DFT results

Within DFT (r2SCAN), AgAu8In2 in Immm is found to have a formation energy of -0.12 eV per atom.
Within r²SCAN+rVV10, hexagonal BeO(0001)B/ilmenite-type CaSnO3(0001), coincidence cell 2 is found to have a work of separation of 1.93 J/m², a shortest distance across of 1.58 Å and an interface dipole of 1.92 eV.